Calculated properties

| crystal | case | functional | remark | result |
|---|---|---|---|---|
| low-density a-InGaZnO$_4$ (ρ = 4.75 g/cm³) | O atom (bonded to 2 In, 1 Ga and 1 Zn; 3.80 Å from the defect) at an O vacancy holding two H (charge +2; as one H on metal and a hydroxyl; the missing O was bonded to 2 In, 1 Ga and 1 Zn; nearest metals Ga at 1.9 Å, In at 2.2 Å, In at 2.6 Å, Zn at 2.6 Å and Zn at 3.5 Å) | HSE06 on r2SCAN geometries | such values missed their lab check; a learned potential made the glass | nuclear quadrupole coupling constant C_Q of ¹⁷O 4.30 MHz |
| non-crystalline SiO$_2$ | reaction Si-O + CH3OH → Si-OCH3 + H-O of one molecule with one Si-O bond, attack on Si bonded to 4 O, cleaving one 1.62 Å bond to O that bridges 2 Si at 143°, site chosen for low product energy | r2SCAN on r2SCAN+rVV10 geometries | barely checked against measurements; a learned potential made the glass; probably about 0.2 eV too low, to judge by coupled cluster on molecules | energy of the activated complex relative to the free gas and the bare glass 0.95 eV; E$_{act}$ with respect to the molecule's most favorable state next to the bond 1.07 eV |